Compound  Space group  Functional  Bulk modulus B [GPa]
Ca2CrMoO8  I-4m2, tetragonal  PBEsol  78
Co3Al2B2  Cmmm, orthorhombic  PET-OMat-S (machine-learned potential)  190
In4Al2As3Sb3  P3m1  PBEsol  51
La6Sb3SeS2  C2/m  PBEsol  67
Be4Zn4S5Se3  R3m, rhombohedral  PET-OMAD-S (machine-learned potential)  77
TiCuAl2  R3m, rhombohedral  PET-OMat-S (machine-learned potential)  104
LaYO4  Cm, monoclinic  PBEsol  142
CuHg2AlS4  I-42m  PBEsol  73
Mg6Se5O  P31m, trigonal  PET-OMAD-S+D3(BJ) (machine-learned potential)  58
Cs2SnCl4IBr  I4mm  PBEsol  11
Ta4RhCu  Cmmm, orthorhombic  MACE-MPA-0 (machine-learned potential)  198
La2Ti4CoIr3  Amm2, orthorhombic  PET-OMat-S (machine-learned potential)  121